AuCuIn₂Sn₄ (P3m1), neutral copper-on-tin antisite (Cu_{Sn}) (next to 3 Au and 3 In), 32-atom simulation cell / HSEsol / density of states N(E) averaged over approximately EF ± 0.4 eV: 0.402 states/eV per atom